Computed values

When the reaction Si2H5Cl(g) → SiH2ClSiH2(g) + H(g) (parent molecule: chlorodisilane) is calculated with ωB97M-V//ωB97X-D3(BJ) (remark: not checked against measurements), the bond strength (BDE, 0 K) is 3.78 eV.